Compound & Symmetry & Method & Atomic volume [Å³/atom] \\
\hline
Al3La2Pd4 & Cmce & r2SCAN+rVV10 & 19.1 \\